First-principles data

solid Ru(C5H4Me)(CO)2I, molecular solid, space group: P-1, formula units per primitive cell: 2 by rev-vdW-DF2 → Ru-I bond length (avg.) 2.734 Å, Ru-C bond length (avg.) 2.151 Å, shortest intermolecular C···H distance 2.79 Å, shortest intermolecular O···H distance 2.57 Å, shortest intermolecular I···H distance 3.12 Å, shortest intermolecular Ru···O distance 4.00 Å